{"compound": "HfZrCN", "space_group": "Pmn21, #31", "method": "PET-MAD-S 1.6 (machine-learned potential)", "volume per atom [Å³ per atom]": 12.9}